DFT results

| Compound | System | Method | Remark | Co–N bond length [angstrom] | d_min(Co–C) [angstrom] | d_max(Co–C) [angstrom] | Adsorbate–surface Co–O bond length [angstrom] | Vertical position with respect to the top non-H surface atom prior to adsorption [angstrom] |
|---|---|---|---|---|---|---|---|---|
| α-cristobalite SiO2 (101) with silanol number α_OH = 4.9 nm⁻² (single silanols) | Co atom (in C2CoNO3; bonded to N and 2 C, and to O of the surface) of the adsorbed product of the step Co(CO)3(NO) → Co(CO)2(NO)* + CO, surface coverage 0.61 nm⁻² | r2SCAN+rVV10 | the product may have lower forms | 1.62 | 1.76 | 1.77 | 2.09 | 1.3 |